{"compound": "GaSc4Te", "space_group": "P4/nmm", "method": "r²SCAN+rVV10", "formation energy from the elements [eV per atom]": -0.7}
{"compound": "ZnNi8Si2", "space_group": "Immm", "system": "(101) facet, no spin", "method": "DFT-r2SCAN", "γ_surf [J/m2]": 2.3}
{"compound": "Hf2V3Co", "space_group": "P63/mmc", "method": "DFT-r2SCAN", "maximum atomic magnetic moment μ_max [Bohr magnetons]": 0.63, "saturation magnetisation μ_0M_s [T]": 0.03, "absolute spin polarisation at the Fermi level [%]": 8, "FM stabilisation energy against the most favourable competing order [meV per magnetic atom]": 10}
{"compound": "TiTa2Nb2", "space_group": "C2/m", "system": "(510) surface", "method": "DFT-r2SCAN", "ΔE_ads of undissociated NH3 at the r²SCAN level [eV]": -1.04}